Calculated properties

Calculations on CaZnO2 in R-3m (R-3m order with 38% unlike pairs) with LDA (remark: doubtful: it includes the strain energy of another functional's geometry) yield a configurational energy relative to the ordered R-3m structure containing 25% unlike pairs of -6.420 meV atom⁻¹.
Calculations on ordered Sc0.5Al0.5N in R-3m (R-3m order with 38% unlike pairs) with r2SCAN yield a configurational energy relative to the ordered R-3m structure containing 25% unlike pairs of -2.264 meV atom⁻¹.
With r2SCAN, we obtain for TaNbCN in R-3m (R-3m order with 12% unlike pairs) (remark: doubtful: it includes the strain energy of another functional's geometry) a configurational energy relative to the ordered R-3m structure containing 25% unlike pairs of 1.862 meV atom⁻¹.
Calculations on ordered Mg0.5Zn0.5O in R-3m (R-3m order with 12% unlike pairs) with PBE+D3(BJ) (remark: doubtful: it includes the strain energy of another functional's geometry) yield a configurational energy relative to the ordered R-3m structure containing 25% unlike pairs of 0.489 meV atom⁻¹.